DFT results

Compound, Symmetry, System, Functional, Remark, Result
Ru₂BiO₆, P-31m, -, OFR2, "doubtful: the average over energy may be far from the value at the Fermi level itself, and can even change the other way", density of states within about 0.2 eV of the Fermi energy 0.805 states/eV per atom
FeCo2Pd, P4/mmm, -, DFT-PBEsol, -, density of states within about 0.2 eV of the Fermi energy 0.918 states/eV per atom; average vF 3.423 10⁵ m/s; spin polarization around the Fermi energy -65.31 %; largest local magnetic moment (spin contribution) 2.764 μB; MAE per atom (> 0 for easy axis) -0.025 meV/atom; magnetocrystalline anisotropy energy density (positive for an easy axis) -0.346 MJ/m³
TaMo₅W₃, Imm2, -, DFT-r2SCAN, -, density of states within about 0.2 eV of the Fermi energy 0.427 states/eV per atom
La₂Pt₄InCd₃, P-4m2, -, AM05, doubtful, density of states within about 0.2 eV of the Fermi energy 0.548 states/eV per atom
TiFe₂In, P4/mmm, -, rVV10, -, density of states within about 0.2 eV of the Fermi energy 0.856 states/eV per atom; average vF 1.892 10⁵ m/s; spin polarization around the Fermi energy -63.14 %; G_VRH 77.45 GPa; Hill-averaged Young's modulus 197.7 GPa; stiffness matrix element C11 267.0 GPa
Mn₃AlB₄, Pmmm, "(001)-plane biaxial strain: +2%, cell clamped out of plane", DFT-PBEsol, -, density of states within about 0.2 eV of the Fermi energy 0.512 states/eV per atom; spin polarization around the Fermi energy 27.90 %; largest local magnetic moment (spin contribution) 1.686 μB; MAE per atom (> 0 for easy axis) 0.017 meV/atom; magnetocrystalline anisotropy energy density (positive for an easy axis) 0.313 MJ/m³; orbital magnetic moment μL of the most magnetic species -0.005 μB
In₂AlSe₄, I-4, biaxially strained by -0.75% in the (001) plane, DFT-r2SCAN, -, density of states within about 0.2 eV of the Fermi energy 0.331 states/eV per atom; E(ε) − E(0) 0.204 meV/atom; average in-plane stress (tensile positive) -0.170 GPa
KIn₆, Pm-3m, -, DFT-r2SCAN, -, density of states within about 0.2 eV of the Fermi energy 0.408 states/eV per atom; stiffness matrix element C11 52.32 GPa; stiffness matrix element C12 5.53 GPa; stiffness matrix element C44 -1.89 GPa
TaPtTe₄, P2/m, -, r2SCAN+D3(BJ), -, density of states within about 0.2 eV of the Fermi energy 0.559 states/eV per atom
Co₃Pd, P6₃/mmc, ferromagnetic (0001) planes stacked antiferromagnetically, DFT-r2SCAN, doubtful, density of states within about 0.2 eV of the Fermi energy 1.784 states/eV per atom; energy relative to the ferromagnetically initialized state 420.7 meV per Co atom
ZrSc₅AlAs₂, Amm2, -, r2SCAN+SOC, -, density of states within about 0.2 eV of the Fermi energy 1.047 states/eV per atom
CoPt₂Ni, P4/mmm, -, DFT-r2SCAN, -, density of states within about 0.2 eV of the Fermi energy 0.977 states/eV per atom; average vF 3.895 10⁵ m/s; spin polarization around the Fermi energy -66.89 %; largest local magnetic moment (spin contribution) 2.175 μB
dinickel germanide, P6₃/mmc, -, DFT-r2SCAN, -, density of states within about 0.2 eV of the Fermi energy 0.591 states/eV per atom
MgCo6GaC2, Fm-3m, +1.5% uniaxial strain along [111], DFT-r2SCAN, -, density of states within about 0.2 eV of the Fermi energy 0.470 states/eV per atom; spin polarization around the Fermi energy 22.98 %; largest local magnetic moment (spin contribution) 0.977 μB
B20 chromium monosilicide, -, biaxially strained by +1.5% in the (111) plane, DFT-r2SCAN, "doubtful: the average over energy may be far from the value at the Fermi level itself, and can even change the other way", density of states within about 0.2 eV of the Fermi energy 0.999 states/eV per atom
manganese monoboride, I4₁/amd, under 10 GPa pressure, DFT-PBEsol, -, density of states within about 0.2 eV of the Fermi energy 0.734 states/eV per atom; spin polarization around the Fermi energy 25.05 %; largest local magnetic moment (spin contribution) 1.395 μB
AsTe, Fm-3m, -1% uniaxial strain along [001], DFT-HSE06, -, density of states within about 0.2 eV of the Fermi energy 0.465 states/eV per atom; average vF 16.40 10⁵ m/s; E(ε) − E(0) 0.665 meV/atom; uniaxial stress σ (positive in tension) -1.284 GPa
Pd₂CuIn, P4/mmm, "(110)-plane biaxial strain: +2%, cell clamped out of plane", WC, -, density of states within about 0.2 eV of the Fermi energy 0.222 states/eV per atom
HfZrCSi, R3m, on the lattice of HfTaCSi, DFT-PBEsol, -, density of states within about 0.2 eV of the Fermi energy 0.304 states/eV per atom; average vF 6.042 10⁵ m/s
MgNbO₃, Cmcm, -, DFT-r2SCAN, -, density of states within about 0.2 eV of the Fermi energy 0.155 states/eV per atom
ZnY₂Pd₃, P4/mmm, biaxially strained by +1% in the (001) plane, DFT-PBEsol, "doubtful: the k-mesh, or the interpolation on it, may be too coarse", density of states within about 0.2 eV of the Fermi energy 0.496 states/eV per atom; E(ε) − E(0) 1.728 meV/atom; average in-plane stress (tensile positive) 1.693 GPa
AgCuAl, Imma, -, DFT-r2SCAN, -, density of states within about 0.2 eV of the Fermi energy 0.211 states/eV per atom
TaRu, P4/mmm, biaxially strained by -1% in the (100) plane, TM, -, density of states within about 0.2 eV of the Fermi energy 0.982 states/eV per atom; average vF 4.806 10⁵ m/s; E(ε) − E(0) 4.016 meV/atom; average in-plane stress (tensile positive) -3.911 GPa
V₆NiBi₂, P-62m, keeping the Ti₆NiBi₂ lattice, DFT (LDA), -, density of states within about 0.2 eV of the Fermi energy 1.350 states/eV per atom; largest local magnetic moment (spin contribution) 0.000 μB